Calculated properties

Ta2W3Co4 [P-3m1]; DFT-LDA (remark: doubtful); magnetic moment per atom 0.03 μ_B/atom
FeNi₂Ga [P4/mmm], at 2.5 GPa; rVV10; magnetic moment per atom 0.76 μ_B/atom [experimental value: FeNi2Ga (orthorhombic martensite) at ambient pressure: saturation moment per atom = 0.792 μB (5 K)]